Calculated properties

* N on O's site near the interface of SiO2 on Si(001), interface 2, depth 0.5 Å into a-SiO2, 2 silicon neighbors: TASK (remark: one site in one model; shallow levels aren't counted) stable charge state throughout the Si band gap -1 e
* vacant O site near the interface of the HfO2/SiO2 stack on the (001) face of Si, 0.1 Å inside the amorphous SiO2 layer from interface 1, the top (001) Si face: TASK (remark: one site in one model; shallow levels aren't counted) stable charge state throughout the Si band gap 0.00 e